Compound; Symmetry; System; Functional; Remark; Result; experiment
copper germanium sulfide (Cu2GeS3); No. 44; -; r²SCAN; -; mean atomic volume 18.3 A^3/atom; -
Ru6Al5Ge; Cmmm; -; MACE-MPA-0 (machine-learned potential); -; "G_H 124.2 GPa; isotropic Young's modulus in the Voigt–Reuss–Hill (VRH) scheme 309.3 GPa; maximum zone-centre phonon frequency ω_max of the modelled cell 327.9 1/cm; Voigt-Reuss-Hill Poisson ratio ν_VRH 0.245; longitudinal wave velocity of the polycrystalline aggregate 6.678 km s⁻¹; polycrystalline shear wave velocity 3.882 km s⁻¹"; -
Sr4CuAuBi2; No. 123; (1,1) superlattice; r²SCAN; doubtful: the gap is so narrow that the bands may be inverted; hole effective mass m_h* harmonically averaged over directions 0.089 m₀; -
SrNi2Ge; Pmmn; -; r²SCAN; doubtful: the average over energy may be far from the value at the Fermi level itself, and can even change the other way; electronic density of states near the Fermi level (within about 0.4 eV) 0.475 states/eV per atom; -
ordered NbAs0.5P0.5; No. 8; -; r²SCAN; -; mean atomic volume 16.7 A^3/atom; -
GdAsO4; I41/amd; -; optB88-vdW+U+SOC; -; magnetic moment per atom 1.16 μB per atom; -
ordered MgCd2Al0.5Ga0.5; No. 12; (2,2) superlattice; r²SCAN; doubtful: the cells may differ in a second way, such as a distortion that only some of them made, so their differences needn't come from the stated change; electronic density of states near the Fermi level (within about 0.4 eV) 0.265 states/eV per atom; -
Nb2Al3Pt3; Pmmn; 2 + 2 superlattice; HSE06; -; ΔH_f -0.68 eV/atom; -
ordered CuSi0.5Ge0.5AsS; No. 160; (1,1) superlattice; MACE-MPA-0 (machine-learned potential); -; "G_H 27.34 GPa; isotropic Young's modulus in the Voigt–Reuss–Hill (VRH) scheme 71.79 GPa; elastic constant C11 105.7 GPa; elastic constant C12 50.75 GPa; elastic constant C13 33.61 GPa; elastic constant C33 127.8 GPa"; -
dichromium boride (Cr2B); No. 140; -; MACE-MPA-0 (machine-learned potential); -; ΔH_f -0.38 eV/atom; -
ordered Mo0.5W0.5Al5; No. 150; (2,2) superlattice; HSE06; -; calculated VBM–CBM gap 0.00 eV; -
TaNbGa; No. 107; -; HSE06; doubtful: it includes the strain energy of another functional's geometry; ΔH_f -0.22 eV/atom; -
ErHCl; -; sheet, two layers, turned 180°, Cl over Cl; r2SCAN+D3(BJ); -; magnetic moment per atom 0.95 μB per atom; -
MoWB; P4/mbm; 1 + 1 superlattice; r2SCAN+SOC; -; electronic density of states near the Fermi level (within about 0.4 eV) 0.540 states/eV per atom; -
Nb2CoIrSi2; No. 115; (2,2) superlattice; r²SCAN; -; bulk elastic modulus 211 GPa; -
B2 NiMn; Pm-3m; -; GGA-PBEsol; -; "theoretical density 7.994 g cm⁻³; mean nearest-neighbour distance 2.484 Å; a 2.869 Å; Mn–neighbour distance averaged over the 12 closest atoms 2.612 Å"; a = 2.97 Å (β, cubic, powder, precipitate isolated from aged Fe-Ni-Mn martensite, X-ray diffraction)
V2Cr2GaSnC2; No. 164; (2,2) superlattice; PET-OMat-S (machine-learned potential); -; mean atomic volume 12.5 A^3/atom; -
Bi2TaVO8; No. 119; (1,1) superlattice; r²SCAN; -; mean atomic volume 15.1 A^3/atom; -
TaNb2WGa2; No. 99; (2,2) superlattice; r²SCAN; -; mean atomic volume 16.7 A^3/atom; -
MgZnC; No. 216; (1,1) superlattice; PBEsol+D3; -; mean atomic volume 11.9 A^3/atom; -
Ta2Al3; No. 12; -; r²SCAN; -; electronic density of states near the Fermi level (within about 0.4 eV) 0.391 states/eV per atom; -
Ti2CrCo; No. 123; -; r²SCAN; doubtful: it includes the strain energy of another functional's geometry; ΔH_f -0.10 eV/atom; -
Li2Nb2FeRuPb2; No. 115; (1,1) superlattice; HSE06; -; "theoretical density 10.43 g cm⁻³; mean nearest-neighbour distance 2.692 Å; a 4.420 Å; lattice constant c 6.282 Å; Ru–neighbour distance averaged over the 8 closest atoms 2.738 Å; Fe–neighbour distance averaged over the 8 closest atoms 2.685 Å"; -
L12 Ni3Mn; Pm-3m; -; HISS; -; "electronic density of states near the Fermi level (within about 0.4 eV) 0.259 states/eV per atom; spin polarization ratio near the Fermi energy -28.12 %; maximum spin magnetic moment on a single atom 3.962 Bohr magnetons"; ordered moment 3.2 μB (for Mn, ordered alloy)